Calculated properties

| compound | space group | functional | density of states effective mass for electrons [m_0] | effective density of states in the conduction band at room temperature [per cm³] | energy separation to the next conduction band of the same spin [eV] | ΔE from CBM to opposite-spin CBM [eV] | hole effective mass [m_0] | hole DOS effective mass [m_0] |
|---|---|---|---|---|---|---|---|---|
| trigonal RbInUCl₆ | P3̄1c, no. 163 | r2SCAN+U | 21 | 2.4e+21 | 0.00 | 0.89 | 4.5 | 3.1 |